Task: estimate the DFT-PBEsol result for ordered GaAs<sub>0.5</sub>Sb<sub>0.5</sub> in No. 160.
Answer: atomic volume 25.6 Å³/atom

Task: estimate the DFT-PBEsol result for ordered Si<sub>0.5</sub>Ge<sub>0.5</sub> in No. 166 (biaxially strained by +1.5% in the (0001) plane).
Answer: atomic volume 22.0 Å³/atom

Q: What does MACE-MPA-0 (machine-learned potential) give for ZrHf<sub>2</sub>O<sub>6</sub> in No. 164?
A: The atomic volume is 11.1 Å³/atom.

Task: estimate the DFT-PBE result for ordered Cd<sub>0.2</sub>Zn<sub>0.8</sub>Te in No. 119 (biaxially strained by +1.5% in the (001) plane).
Answer: atomic volume 31.2 Å³/atom